Simulation summary

Formula & Symmetry & Theory & Largest local spin magnetic moment μ$_{spin}$ [μB] \\
\hline
tetragonal Sc$_{2}$OsCo$_{2}$Ga$_{10}$ & P4/mbm, No. 127 & DFT-PBE & 0.000 \\